Computed values

Calculations on charge-compensated Mg-doped tetragonal ZrO2 (P42/nmc) with Mg on 3.12% of cation sites and vacancies on 1.56% of O sites (polar-phase (111) in-plane lattice, ε∥ = +2%, this phase in its lowest-energy epitaxial orientation, single quasirandom Zr31MgO63 supercell) with HSE06 on r²SCAN+rVV10 geometries (remark: the same calculation in r2SCAN+rVV10 missed its lab check; the tetragonal cell is distorted, and is tetragonal only on average) yield an energy relative to the polar Pca21 film of 5.9 meV per formula unit.

Calculations on Ge substituting for N in 2H-AlN (total magnetic moment 1 μB for q = 0 and 0 μB for q = -1) with HSE06 (remark: such energies were too low in their lab check) yield a vertical emission energy if radiative (electron capture at charge 0) of 1.93 eV, a vertical photoionization energy (electron release from charge -1) of 3.34 eV, a vertical emission energy if radiative (hole capture at charge -1) of 2.26 eV and a vertical photoionization energy (hole release from charge 0) of 3.67 eV.

Calculations on a surface Pt atom (bonded to 9 Pt, and to Mo of the adsorbate; 0.1 Å above the adsorbate-free surface's top heavy atom; one of 2 alike) beside the adsorbed product of the step MoO2Cl* → MoO2* + Cl* (earlier: MoO2Cl2 dissociates at its bond to Cl) on pristine Pt(111) (coverage = 0.94/nm2) with RPBE ΔSCF on r²SCAN+rVV10 geometries (remark: its lab check passed, but had no case like this; the program warned about the relaxation's electronic state; the product may have lower forms) yield a core-level Pt 4f7/2 binding energy (from the Fermi level, calibrated to one measured line) of 71.43 eV and a core-level Pt 4f7/2 binding-energy shift (relative to the substrate's own line) of 0.37 eV.

With transition-state theory on r²SCAN+rVV10, we obtain for the reaction Ru(tmm)(CO)3 → Ru(tmm)(CO)2* + CO (Ru(tmm)(CO)3 = tricarbonyl(trimethylenemethane)ruthenium) at a full inhibitor layer of (dimethylamino)trimethylsilane (bound by SiMe3(NMe2) + H* → SiC3H9* + C2H7N; 2.7 per nm²), less one molecule per cell, on W native oxide, modeled as a-WO3 with 4.1 OH/nm² (cell footprint 1.46 nm², gas pressure set to 10 Pa) (remark: not checked against measurements; an unconfirmed saddle; one patch of a glass that a learned potential made; with estimated vibrations) a Arrhenius activation energy of the reaction from the adsorbed state (250 °C) of 1.70 eV, a log10 of the prefactor of the reaction from the adsorbed state in s⁻¹ (250 °C) of 13.9, a log10 of the rate constant of the reaction from the adsorbed state in s⁻¹ (250 °C) of -2.5, a log10 of the reverse rate constant in s⁻¹ (250 °C) of 9.9 and a log10 of the reaction probability per collision (250 °C) of -14.0.